First-principles data

V in Fd3̄m, (001) surface plane, film thickness 8.0 Å | r²SCAN | mean nearest-neighbour (NN) spacing: 2.370 angstrom | separation of the film's two opposite outermost atomic planes: 6.754 angstrom | closest atom–atom distance: 1.968 angstrom
SrCuMnTe₃ in P2₁/m, (010) surface plane, film thickness 6.2 Å | r²SCAN | mean nearest-neighbour (NN) spacing: 2.723 angstrom | separation of the film's two opposite outermost atomic planes: 5.110 angstrom | closest atom–atom distance: 2.527 angstrom
Sn₂PtS₆ in C2/m, 2D sheet, number of layers: 2 | HSE06+D3 | mean nearest-neighbour (NN) spacing: 2.450 angstrom | thickness between the outermost atoms: 8.903 angstrom | average interlayer distance d: 5.941 angstrom
SrAuAg in Pnma, (110) surface plane, film thickness 7.9 Å | r²SCAN | mean nearest-neighbour (NN) spacing: 2.904 angstrom | separation of the film's two opposite outermost atomic planes: 7.209 angstrom | closest atom–atom distance: 2.736 angstrom